DFT results

Task: estimate the r2SCAN result for interstitial F atom in a symmetric Ru(0001)/amorphous Al₂O₃/Ru(0001) structure (interface 2, 3.5 Å on the electrode side, density per area 10.5×10¹³ cm⁻²) (remark: one site in one model).
Answer: length of the F atom's shortest bond, to Ru 1.960 Å and Bader charge of the F atom -0.70 e